First-principles data

Formula & Case & Theory & Remark & Result \\
\hline
amorphous Si3N4 with 4.3 NH2 and 4.3 NH per nm² & reaction MeSH → SMe* + H* (by S-H scission, opening one of the surface's Si-N bonds; MeSH = methanethiol), 1.16 nm² cell & rev-vdW-DF2//r2SCAN+rVV10 & not checked against measurements; its edge-sharing tetrahedra may be unusually reactive; one patch of a glass that a learned potential made; the slab has a lower form & reaction energy to the adsorbed products, relative to the separated reactants -0.47 eV \\
HfCl4 adsorbed on bare Ge(111), with adatoms and rest atoms (2×2) & coverage 0.60 per nm², intact & ωB97M-V//r2SCAN+rVV10 & the same calculation in r2SCAN+rVV10 missed its lab check & ΔE_ads (negative means binding) -1.21 eV \\
Ru (0001), bare & reaction RuCp2 → C10H9Ru* + H* (by C-H scission; RuCp2 = bis(cyclopentadienyl)ruthenium) at a full inhibitor layer of bis(dimethylamino)dimethylsilane (bound by SiMe2(NMe2)2 → SiC6H17N2* + ½ H2; 1.9 per nm²), less one molecule per cell,, slab cell with a surface area of 1.57 nm² & optB88-vdW//r2SCAN+rVV10 & not checked against measurements; the top may be a constrained point on the way into the layer & ETS relative to the separated reactants -0.46 eV; ETS(inhibited) − ETS(uninhibited), each at its best site 1.10 eV \\
amorphous In-Zn-O with In:Zn = 5:1 & O atom (bonded to 3 In and 1 Zn; 2.72 Å from the defect) at an O vacancy holding two H (charge +2; as one H on metal and a hydroxyl; the missing O was bonded to 4 In and 1 Zn; nearest metals Zn at 2.0 Å, In at 2.3 Å, In at 2.6 Å, In at 2.7 Å and In at 2.8 Å) & HSE06 on r2SCAN geometries & such values missed their lab check; a learned potential made the glass & electric quadrupole coupling constant C_Q of the O-17 nucleus 1.27 MHz \\
amorphous In-Ga-Zn oxide (In:Ga:Zn = 1:3:6) & Zn atom (neighbours O at 1.93, 1.98, 2.01 and 2.33 Å; nearest metal Zn at 2.73 Å; 3.74 Å from the defect) at an O vacancy (charge +1; the missing O was bonded to 2 Ga and 1 Zn; nearest metals Ga at 1.7 Å, Zn at 2.6 Å, Zn at 3.1 Å, Ga at 3.2 Å and Zn at 3.5 Å) & r²SCAN & not checked against measurements; a learned potential made the glass; the isotropic part lacks core polarization; this form is never the stable one in HSE06 & isotropic HFCC of ⁶⁷Zn 13.4 MHz; smallest-magnitude principal value of the ⁶⁷Zn hyperfine tensor 13.3 MHz; intermediate-magnitude principal value of the ⁶⁷Zn hyperfine tensor 13.3 MHz; largest-magnitude ⁶⁷Zn A-tensor principal component 13.6 MHz \\
the gas-phase reaction VO(OMe)3 → VO(OMe)2 + OMe & - & PBE0-D3(BJ) & - & d(V-O) to the leaving ligand in the reactant 1.755 angstrom; cumulative Wiberg-Mayer bond order of the leaving ligand to the remaining fragment 0.93; inverse compliance constant of the breaking bond 413 N/m; Σq_Bader over the atoms of the leaving ligand, reactant state -0.50 e; De to unrelaxed fragments 383 kJ/mol \\
F-atom loss on electron ionization of gaseous GeFI (products: GeI⁺ + F + 2 e⁻) & - & ωB97M-V//ωB97X-D3(BJ) & not checked against measurements & thermochemical onset at 0 K 12.47 eV \\
vapor-phase conversion of MoOF4 and BH3 into MoH(O)F3 and BH2F by exchange of ligands & - & PBE0-D3(BJ)//ωB97X-D3(BJ) & not checked against measurements & enthalpy of reaction at 298 K -38.7 kJ/mol \\